r2SCAN gives Li6MgTe4 (space group P42/nmc) a volume of 25 Å^3/atom.